{"formula": "α-cristobalite SiO2(101) with 4.9 single silanols per nm²", "case": "reaction O-Co(C5H5)* + HCOOH → O-Co(O2CH)* + CpH (co-reactant's ligand exchange; following O-H* + CoCp2 → O-Co(C5H5)* + CpH; the grafted Co is bonded to one O and one OH of the surface), 1.63 nm² cell", "xc": "ωB97M-V//r²SCAN+rVV10", "remark": "r2SCAN+rVV10 missed its lab check on barriers; a lower path may exist; a spin crossing wasn't calculated; the reference surface isn't in its lowest form", "Eb,rev referenced to the adsorbed products [eV]": 0.37}
{"formula": "•Si≡SiO2 dangling-bond center close to the interface between SiO₂ and (110)-oriented Si₀.₇₅Ge₀.₂₅ biaxially strained to Si", "case": "1.4 Å into the amorphous SiO2 from interface 1, total charge 0, reaction: Si-H + HCl → Si-Cl + H2", "xc": "r²SCAN", "remark": "one path at one site in one model; the products have a lower arrangement; not checked against measurements", "barrier height for the reverse reaction [eV]": 1.62, "total-energy change from initial to final state [eV]": -0.36}
{"formula": "clean Pt(111)", "case": "reaction AlMe2(OiPr) → AlMe(OiPr)* + Me* (dissociative adsorption), slab model with a 1.07 nm² lateral cell", "xc": "r²SCAN+rVV10", "remark": "this method missed its lab check on barriers; a higher saddle may lie on the way; a lower path may exist; its electronic state is in doubt; the saddle covers only a later part of the step; the saddle covers only part of the step", "activation energy for the back reaction [eV]": 0.41}
{"formula": "β-Si₃N₄(0001) slab covered with 6.0 Cl/nm² and 6.0 NH/nm²", "case": "etch step (*N)2(*NH)SiCl + HF(g) + HF(g) → (*N)(*NH)SiClF + *NH + HF(g) (HF breaking the Si-N back bond (to *N), with a second HF as the proton's relay), simulation box with 1.50 nm² in-plane area", "xc": "rev-vdW-DF2//r²SCAN+rVV10", "remark": "r2SCAN+rVV10 missed its lab check on barriers; a higher saddle may lie on the way; the saddle covers only a later part of the step; the saddle covers only part of the step", "reverse activation barrier with respect to the adsorbed final state [eV]": 1.28}
{"formula": "Si(100)-(2×1) saturated with coadsorbed NH₂ and H (one of each per dimer, NH₂ in a same-side arrangement along the row)", "case": "etch step (*Si)2(*SiH)Si(NH2) + HCl(g) → (*Si)2(*SiH)SiCl + NH3(g) (HCl replacing NH2), simulation box with 1.18 nm² in-plane area", "xc": "r²SCAN+rVV10", "remark": "this method missed its lab check on barriers; a higher saddle may lie on the way; the saddle covers only a later part of the step; the saddle covers only part of the step", "reverse activation barrier with respect to the adsorbed final state [eV]": 0.48}
{"formula": "bare hexagonal La2O3(0001)", "case": "etch step *OH + *OH → *O + H2O(g) (H2O forming from OH and a neighbouring OH; once the site has reacted with 2 HF), 1.20 nm² cell", "xc": "rev-vdW-DF2//r²SCAN+rVV10", "remark": "not checked against measurements; a higher saddle may lie on the way; other bonds change too; the initial surface may have a lower form; the saddle covers only a later part of the step; the saddle covers only part of the step", "reverse activation barrier with respect to the adsorbed final state [eV]": 0.29}
{"formula": "clean (001) surface of anatase TiO₂", "case": "etch step *Ti + *OH + HCl(g) → *Ti-Cl + H2O(g) (HCl turning OH into H2O; once the site has reacted with 1 HCl), periodic surface cell, 1.28 nm² in area", "xc": "HSE06-D3(BJ)//r²SCAN+rVV10", "remark": "not checked against measurements; a higher saddle may lie on the way; a lower path may exist; a spin crossing wasn't calculated; other bonds change too; the path doesn't form the gaseous product; the saddle covers only a later part of the step; the saddle covers only part of the step; the surface is metastable, as it has a lower form", "reverse barrier height referenced to the adsorbed products [eV]": 2.01}
{"formula": "α-AlF₃(011̄2) carrying one AlF₃ adspecies", "case": "ligand transfer F* + B(CH3)3 → CH3* + BF(CH3)2, which hands CH3 to the added Al atom (originally bonded to 5 F), periodic surface cell, 1.92 nm² in area", "xc": "ωB97M-V//r²SCAN+rVV10", "remark": "r2SCAN+rVV10 missed its lab check on barriers; a higher saddle may lie on the way; the saddle covers only a later part of the step; the saddle covers only part of the step", "reverse barrier height referenced to the adsorbed products [eV]": 0.77}
{"formula": "an O vacancy near the interface of SiO2 on the polar faces of 4H-SiC (model 3)", "case": "1.9 Å into the amorphous SiO2 from interface 1, the Si face, (0001), of 4H-SiC against SiO2, total charge 0, reaction: Si-Si + H2 → Si-H + H-Si", "xc": "r²SCAN+rVV10", "remark": "one path at one site in one model; not checked against measurements", "barrier height for the reverse reaction [eV]": 2.59}
{"formula": "clean Ge(001)-2×1", "case": "reaction Ga (second layer) + Ge (top layer) → Ga (top layer) + Ge (second layer) (direct exchange between the top two layers; the two bonded atoms swap places directly, with no adatom or vacancy to help), 2.56 nm² cell", "xc": "RPBE//r²SCAN+rVV10", "remark": "not checked against measurements", "barrier of the reverse reaction, largest rise from a local minimum to a saddle point [eV]": 1.21}
{"formula": "amorphous Si₂N₂O with 1.7 × 10¹⁴ NH₂/cm², 3.4 × 10¹⁴ OH/cm² and 3.4 × 10¹⁴ NH/cm²", "case": "etch step (*N)(*O)2Si(NH2) + HF(g) + HF(g) → (*N)(*O)2SiF + HF(g) + NH3(g) (HF replacing NH2, with a second HF as the proton's relay), Si site with initial bond lengths Si-O 1.63, 1.64 Å and Si-N 1.71, 1.72 Å, breaking the 1.71 Å bond, 1.18 nm² cell", "xc": "rev-vdW-DF2//r²SCAN+rVV10", "remark": "r2SCAN+rVV10 missed its lab check on barriers; a higher saddle may lie on the way; its edge-sharing tetrahedra may be unusually reactive; one patch of a glass that a learned potential made; one site of one small amorphous model; the saddle covers only a later part of the step; the saddle covers only part of the step; the surface is metastable, as it has a lower form", "reverse activation barrier with respect to the adsorbed final state [eV]": 0.59}
{"formula": "bare amorphous Al2O3", "case": "etch step *AlCl + HCl(g) → *AlCl-Cl + H (on 1 Cl) (HCl splitting its H-Cl bond; once the site has reacted with 1 HCl), at a site with one Al that starts bonded to O at 1.71, O at 1.79, O at 1.82 and Cl at 2.11 Å, 1.11 nm² cell", "xc": "r²SCAN+rVV10", "remark": "not checked against measurements; a lower path may exist; one patch of a glass that a learned potential made; other bonds change too; the product isn't quite the equation's", "energy barrier for the reverse reaction [eV]": 0.71}